crystal; space group; system; functional; result
Al3Co2Si; Pn-3m; -; DFT-r2SCAN; "D(E) averaged from about 0.4 eV below to about 0.4 eV above EF 0.607 states/eV per atom; G_Hill 56.32 GPa; Hill-averaged Young's modulus 149.2 GPa; highest Gamma-point phonon wavenumber of the calculated cell 367.9 cm^-1; excess enthalpy over a mechanical mixture of Fm-3m CoSi2 and Fm-3m CoAl2 -12.43 meV atom⁻¹; ν_VRH 0.325"
Sr2CaSnTe2Se2; P2/m; +1.2% shear strain between [001] and [010]; DFT-HSE06; calculated band gap 2.3 eV